Crystal & Case & Theory & Remark & Result \\
\hline
surface reaction between MoOCl₄* and Si(CH₃)₃* giving MoOCl₃* and SiCl(CH₃)₃* on molybdenum (110) & - & rev-vdW-DF2 & this method puts whole depositions too far uphill & reaction energy (each species adsorbed separately) 0.57 eV \\
amorphous SiO₂ with 4.1 OH per 100 Å² of surface & reaction [C4H11O2Si]* + Ru(tmm)(CO)3 → [C4H11O2Si]Ru(tmm)(CO)2* + CO (Ru(tmm)(CO)3 = tricarbonyl(trimethylenemethane)ruthenium) at a full inhibitor layer of butyltrihydroxysilane (bound by Si(nBu)(OH)3 + H* → SiC4H11O2* + H2O; 2.8 per nm²), slab cell with a surface area of 1.45 nm² & rev-vdW-DF2//r2SCAN+rVV10 & not checked against measurements; one patch of a glass that a learned potential made; the separated products may be too high; the slab has a lower form & reaction energy (from the separated reactants to the separated products) 1.02 eV \\
*CH₃C(C)C(CH₂)(CH₃)O → *CH₃C(C)C(CH)(CH₃)O + *H over Ru(0001) & - & RPBE//rev-vdW-DF2 & not checked against measurements & reaction energy (each species adsorbed separately) -0.05 eV \\
surface reaction cyclo[C(CH₂CH₃)(SiH)CHCHCHCH]* → cyclo[C(CH₂CH₃)(Si)CHCHCHCH]* + H* over the Si-terminated (111) plane of NiSi₂ & - & r2SCAN+rVV10//rev-vdW-DF2 & not checked against measurements & reaction energy (each species adsorbed separately) 0.09 eV \\
bare AlN(101̄0) & reaction Sc (adatom) + Al (top layer) → Sc (top layer) + Al (adatom) (an adatom's exchange into the top layer), lateral cell area of 1.23 nm² & rev-vdW-DF2//r2SCAN+rVV10 & not checked against measurements & reaction energy -0.34 eV; reaction energy (to the product, at the best site found) -0.44 eV \\
dissociation of adsorbed Al(N(CH₃)₂)Cl₂ into adsorbed Al(N(CH₃)₂)Cl and Cl on Al/Ni-terminated NiAl(110) & - & rev-vdW-DF2 & this method puts whole depositions too far uphill & reaction energy (each species adsorbed separately) 0.31 eV \\
*SiI₂CH₃ → *SiICH₃ + *I on C54-TiSi₂(111) (Si-terminated) & - & rev-vdW-DF2 & not checked against measurements & reaction energy (each species adsorbed separately) -0.19 eV \\
the reaction CH2CCHCCH2* → CH2CCH* + CH2C* on Al/Sc-terminated Al3Sc(111) & - & r2SCAN+rVV10//rev-vdW-DF2 & not checked against measurements & reaction energy (each species adsorbed separately) 0.21 eV \\